| formula | space group | theory | result |
|---|---|---|---|
| Sc6Ni5Al | Cmmm | r2SCAN | average net Bader charge per Sc atom 1.46 e; average net Bader charge per Ni atom -1.58 e; average net Bader charge per Al atom -0.88 e |
| Cd5MnBr12 | C2/m | r²SCAN+U+rVV10 shifted to the HSE06 gap | E_onset (direct absorption, α = 1/μm) 4.36 eV; calculated optical absorption onset relative to Eg 0.52 eV; E_onset (direct absorption, α = 10/μm) 4.97 eV; α_dir(589 nm) 0.00 per μm; theoretical maximum power conversion efficiency of a 0.5 μm thick solar cell from direct absorption 0.0 % |
| Ti2IrS6 | C2/m | r²SCAN+rVV10 | mean imaginary dielectric constant ε₂ due to interband transitions at wavelengths of 800 to 2500 nm 12 |
| K3CoCl5 | I4/mcm | r²SCAN+U+rVV10 shifted to the HSE06 gap | refractive index at 589 nm (E ⊥ c) 1.65; refractive index for 589 nm light polarised parallel to the c-axis 1.66 |
| perovskite CaRhO3 | Pnma | r2SCAN | bulk modulus 185 GPa |
| LaLuS3 | Cmcm | r2SCAN | atomic volume 23.6 Å3/atom |
| La3RuPt2Sn3 | P-62m | r2SCAN | modulus of elasticity in shear 41.4 GPa; modulus of elasticity in tension 109 GPa; Poisson ratio (ν) 0.32; mass density 9.88 g cm⁻³; bulk modulus of elasticity 100 GPa; A^U 0.08 |
| terbium phosphide | Fm-3m | r2SCAN | R(450 nm) 33 %; R(550 nm) 34 %; R(633 nm) 36 %; R(650 nm) 36 % |
| Fe2SnBr8 | C2/m | r²SCAN+U+rVV10 shifted to the HSE06 gap | calculated optical absorption onset relative to Eg 0.00 eV; E_onset (direct absorption, α = 10/μm) 2.06 eV; theoretical maximum power conversion efficiency of a 0.5 μm thick solar cell from direct absorption 23.5 % |
| CrMnFeSi | F-43m | r2SCAN | CIELAB lightness L* 81; CIELAB a* (+ red, − green) 4; CIELAB b* (+ yellow, − blue) -4; CIELAB chroma C* 5 |
| La2RhPd | Amm2 | r2SCAN | average Bader volume of La 22.7 Å^3; average Bader volume of Rh 26.6 Å^3; average Bader volume of Pd 26.2 Å^3 |
| La2IrAuC | P4/mmm | r2SCAN | calculated E_gap 0.00 eV |
| SrPd2GeSi | I4mm | r2SCAN | Sr-4d N(EF) per eV per Sr atom 0.51; Pd-4d N(EF) per eV per Pd atom 0.38; Ge-4s N(EF) per eV per Ge atom 0.049; Ge-4p N(EF) per eV per Ge atom 0.57; Si-3p N(EF) per eV per Si atom 0.55 |
| SiSe2F5 | C2/m | r²SCAN+rVV10 | ε″ (interband, 0.5 eV) 0.00; ε″ (interband, 0.75 eV) 0.00; ε″ (interband, 1 eV) 0.00; ε″ (interband, 1.25 eV) 0.00; ε″ (interband, 1.5 eV) 0.00; ε″ (interband, 2 eV) 0.00 |
| C16H10Cl2N2O4 | P21/c | r²SCAN+rVV10 | Vzz(N) 2.00 ×10²¹ V/m²; N-site field-gradient asymmetry parameter 0.99; abs(CQ) for N 0.988 MHz; N NQR frequency ν_NQR (highest line) 0.985 MHz; Vzz(Cl) 34.2 ×10²¹ V/m²; Cl-site field-gradient asymmetry parameter 0.07 |
| YIrSi | Pnma | r2SCAN | ε′(633 nm) 7.2; imaginary part of the relative permittivity at 633 nm 13 |